When a free-standing (0001) film of 6 cation layers cut from wurtzite (P63mc) AlN (2×2 cell, with 1 × (F⁻ added on the positive face and H⁺ added on the negative face) per 33 Å² cell, faces named by its polarization as cut) is calculated with r2SCAN+rVV10 (remark: not checked against measurements; the film left that phase as it relaxed, and what it became depends on the search), the avg. bond length (cation layer no. 1 from the +P surface) is 1.837 Å, the avg. bond length (cation layer no. 2 from the +P surface) is 1.875 Å, the avg. bond length (cation layer no. 3 from the +P surface) is 1.878 Å, the avg. bond length (cation layer no. 4 from the +P surface) is 1.877 Å, the avg. bond length (cation layer no. 5 from the +P surface) is 1.871 Å and the avg. bond length (cation layer no. 6 from the +P surface) is 1.853 Å.

We ran r2SCAN+rVV10 on a free-standing (100) slab of antipolar orthorhombic (Pbca) Hf0.5Zr0.5O2 with 6 cation layers (cations ordered in alternating Hf and Zr planes, 1 HF added to each face of the 27 Å² surface cell, Miller indices for a 10.0 × 5.2 × 5.1 Å cell) (remark: not checked against measurements) and found that its average bond length in cation layer 1 from the surface (averaged over both surfaces) is 2.093 Å, its average bond length in cation layer 2 from the surface (averaged over both surfaces) is 2.139 Å and its average bond length in cation layer 3 from the surface (averaged over both surfaces) is 2.142 Å.

When a freestanding (101)-oriented rutile SnO2 (P42/mnm) film 2 cation layers thick (clean surface) is calculated with r2SCAN+rVV10 (remark: not checked against measurements), the average bond length in cation layer 1 from the surface (averaged over both surfaces) is 2.039 Å.